- Al₀.₇₅Sc₀.₂₅N (wurtzite), Ga content 16.7% of cation sites, ε = -3% (biaxial), (0001) film, Al₂₈Sc₁₂Ga₈N₄₈ SQS supercell, collective wurtzite-to-wurtzite inversion via the layered-hexagonal geometry: r²SCAN P_sp (half the switching charge along c) 135.2 μC/cm²
- GaN (wurtzite), Y content 33.3% of cation sites, ε = +1% (biaxial), (0001) film, Ga₃₂Y₁₆N₄₈ SQS supercell, collective wurtzite-to-wurtzite inversion via the layered-hexagonal geometry: r²SCAN+rVV10 P_sp (half the switching charge along c) 100.7 μC/cm², mean anion travel with respect to the cation sublattice 1.099 Å, effective charge of an anion over its travel -3.06 e
- AlN (wurtzite), Sc content 27.1% of cation sites, ε = 0% (biaxial), (0001) film, Al₃₅Sc₁₃N₄₈ SQS supercell, collective wurtzite-to-wurtzite inversion via the layered-hexagonal geometry: DFT-LDA P_sp (half the switching charge along c) 115.6 μC/cm²
- wz-GaN:Sc (25 at.% of cations) with Sc in unbroken [0001] columns, homogeneous ferroelectric switching via the layered hexagonal (h-BN-like) state, Ga₃₆Sc₁₂N₄₈ supercell, zero external stress: GGA-PBEsol P_sp (half the switching charge along c) 121.0 μC/cm²
- Al₀.₇₅Sc₀.₂₅N (wurtzite), Y content 16.7% of cation sites, ε = -3% (biaxial), (0001) film, Al₂₈Sc₁₂Y₈N₄₈ SQS supercell, collective wurtzite-to-wurtzite inversion via the layered-hexagonal geometry: DFT-LDA P_sp (half the switching charge along c) 118.8 μC/cm²
- GaN (wurtzite), Sc content 16.7% of cation sites, ε = -3% (biaxial), (0001) film, Ga₄₀Sc₈N₄₈ SQS supercell, collective wurtzite-to-wurtzite inversion via the layered-hexagonal geometry: r²SCAN P_sp (half the switching charge along c) 138.9 μC/cm²
- Ga₀.₇₅Sc₀.₂₅N (wurtzite), Al content 25% of cation sites, 0 GPa, one Ga₂₄Sc₁₂Al₁₂N₄₈ quasirandom supercell, spatially uniform +P to −P switching through P6_3/mmc: r²SCAN+rVV10 P_sp (half the switching charge along c) 120.3 μC/cm², mean anion travel with respect to the cation sublattice 1.173 Å, effective charge of an anion over its travel -3.00 e
- Al₀.₇₅Sc₀.₂₅N (wurtzite), Y content 4.17% of cation sites, 0 GPa, one Al₃₄Sc₁₂Y₂N₄₈ quasirandom supercell, spatially uniform +P to −P switching through P6_3/mmc: GGA-PBEsol P_sp (half the switching charge along c) 112.2 μC/cm²
- wurtzite AlN with Gd on 33.3% of the cation sites, stress-free, one quasi-random Al32Gd16N48 cell, uniform polarization reversal through the layered hexagonal structure: r²SCAN+rVV10 P_sp (half the switching charge along c) 108.2 μC/cm², mean anion travel with respect to the cation sublattice 1.154 Å, effective charge of an anion over its travel -2.98 e
- GaN (wurtzite), B content 8.33% of cation sites, ε = -1% (biaxial), (0001) film, Ga₄₄B₄N₄₈ SQS supercell, collective wurtzite-to-wurtzite inversion via the layered-hexagonal geometry: GGA-PBEsol P_sp (half the switching charge along c) 141.9 μC/cm²
- wz-AlN:Sc (25 at.% of cations) with Sc in unbroken [0001] columns, homogeneous ferroelectric switching via the layered hexagonal (h-BN-like) state, Al₃₆Sc₁₂N₄₈ supercell, zero external stress: r²SCAN P_sp (half the switching charge along c) 116.8 μC/cm²
- GaN (wurtzite), Sc content 8.33% of cation sites, 0 GPa, one Ga₄₄Sc₄N₄₈ quasirandom supercell, spatially uniform +P to −P switching through P6_3/mmc: DFT-LDA P_sp (half the switching charge along c) 132.8 μC/cm²
- AlN (wurtzite), Sc content 16.7% of cation sites, ε = +1% (biaxial), (0001) film, Al₄₀Sc₈N₄₈ SQS supercell, collective wurtzite-to-wurtzite inversion via the layered-hexagonal geometry: r²SCAN P_sp (half the switching charge along c) 118.0 μC/cm²
- wurtzite GaN with Sc on 33.3% of the cation sites, with the dopants filling adjacent basal planes in turn, stress-free, Ga32Sc16N48 cell, uniform polarization reversal through the layered hexagonal structure: DFT-LDA P_sp (half the switching charge along c) 122.9 μC/cm²
- wurtzite Al0.67Sc0.33N with Y on 16.7% of the cation sites, stress-free, one quasi-random Al24Sc16Y8N48 cell, uniform polarization reversal through the layered hexagonal structure: r²SCAN P_sp (half the switching charge along c) 91.5 μC/cm²
- wurtzite Al0.75Sc0.25N with Y on 12.5% of the cation sites, stress-free, one quasi-random Al30Sc12Y6N48 cell, uniform polarization reversal through the layered hexagonal structure: GGA-PBEsol P_sp (half the switching charge along c) 101.1 μC/cm²
- GaN (wurtzite), Y content 4.17% of cation sites, 0 GPa, one Ga₄₆Y₂N₄₈ quasirandom supercell, spatially uniform +P to −P switching through P6_3/mmc: r²SCAN P_sp (half the switching charge along c) 130.6 μC/cm²
- wurtzite-structure AlN, 0% biaxially strained (0001) film, concerted polarization flip through the flat-layered hexagonal structure: DFT-LDA P_sp (half the switching charge along c) 136.0 μC/cm²
- ZnO (wurtzite), Mg content 33.3% of cation sites, ε = +1% (biaxial), (0001) film, Zn₃₂Mg₁₆O₄₈ SQS supercell, collective wurtzite-to-wurtzite inversion via the layered-hexagonal geometry: DFT-LDA P_sp (half the switching charge along c) 80.1 μC/cm²
- AlN (wurtzite), Y content 33.3% of cation sites, 0 GPa, one Al₃₂Y₁₆N₄₈ quasirandom supercell, spatially uniform +P to −P switching through P6_3/mmc: r²SCAN+rVV10 P_sp (half the switching charge along c) 105.6 μC/cm², mean anion travel with respect to the cation sublattice 1.104 Å, effective charge of an anion over its travel -2.99 e
- AlN (wurtzite), Sc content 8.33% of cation sites, ε = -1% (biaxial), (0001) film, Al₄₄Sc₄N₄₈ SQS supercell, collective wurtzite-to-wurtzite inversion via the layered-hexagonal geometry: DFT-LDA P_sp (half the switching charge along c) 135.6 μC/cm²
- GaN (wurtzite), Sc content 50% of cation sites, ε = -1% (biaxial), (0001) film, Ga₂₄Sc₂₄N₄₈ SQS supercell, collective wurtzite-to-wurtzite inversion via the layered-hexagonal geometry: DFT-LDA P_sp (half the switching charge along c) 108.0 μC/cm²
- AlN (wurtzite), Sc content 50% of cation sites, ε = -1% (biaxial), (0001) film, Al₂₄Sc₂₄N₄₈ SQS supercell, collective wurtzite-to-wurtzite inversion via the layered-hexagonal geometry: r²SCAN+rVV10 P_sp (half the switching charge along c) 91.9 μC/cm², mean anion travel with respect to the cation sublattice 0.888 Å, effective charge of an anion over its travel -3.09 e
- Ga₀.₇₅Sc₀.₂₅N (wurtzite), B content 16.7% of cation sites, 0 GPa, one Ga₂₈Sc₁₂B₈N₄₈ quasirandom supercell, spatially uniform +P to −P switching through P6_3/mmc: r²SCAN P_sp (half the switching charge along c) 123.2 μC/cm²
- GaN (wurtzite), Y content 16.7% of cation sites, ε = +1% (biaxial), (0001) film, Ga₄₀Y₈N₄₈ SQS supercell, collective wurtzite-to-wurtzite inversion via the layered-hexagonal geometry: r²SCAN+rVV10 P_sp (half the switching charge along c) 116.0 μC/cm², mean anion travel with respect to the cation sublattice 1.187 Å, effective charge of an anion over its travel -3.03 e
- Ga₀.₇₅Sc₀.₂₅N (wurtzite), Y content 16.7% of cation sites, 0 GPa, one Ga₂₈Sc₁₂Y₈N₄₈ quasirandom supercell, spatially uniform +P to −P switching through P6_3/mmc: DFT-LDA P_sp (half the switching charge along c) 104.2 μC/cm²
- wurtzite-type AlN with scandium on 33.3% of the cation sites, segregated to every second (0001) plane, homogeneous ferroelectric switching via the layered hexagonal (h-BN-like) state, Al₃₂Sc₁₆N₄₈ supercell, zero external stress: r²SCAN+rVV10 P_sp (half the switching charge along c) 115.2 μC/cm², mean anion travel with respect to the cation sublattice 1.126 Å, effective charge of an anion over its travel -2.96 e
- wurtzite GaN with Zn on 8.33% of the cation sites and O on 8.33% of the anion sites, stress-free, one quasi-random Ga44Zn4N44O4 cell, uniform polarization reversal through the layered hexagonal structure: r²SCAN P_sp (half the switching charge along c) 129.1 μC/cm²
- wurtzite ZnO with Mg on 25% of the cation sites, with the dopants filling whole columns along c, stress-free, Zn36Mg12O48 cell, uniform polarization reversal through the layered hexagonal structure: r²SCAN P_sp (half the switching charge along c) 82.9 μC/cm²
- AlN (wurtzite), Y content 4.17% of cation sites, 0 GPa, one Al₄₆Y₂N₄₈ quasirandom supercell, spatially uniform +P to −P switching through P6_3/mmc: r²SCAN+rVV10 P_sp (half the switching charge along c) 131.5 μC/cm², mean anion travel with respect to the cation sublattice 1.175 Å, effective charge of an anion over its travel -2.97 e
- HfO₂ (Pca2₁), stress-free, uniform polarization reversal through the tetragonal structure: r²SCAN P_sp (half the switching charge along c) 52.2 μC/cm²
- wurtzite Al0.67Sc0.33N with Y on 8.33% of the cation sites, (0001) film at +1% biaxial strain, one quasi-random Al28Sc16Y4N48 cell, uniform polarization reversal through the layered hexagonal structure: r²SCAN P_sp (half the switching charge along c) 95.4 μC/cm²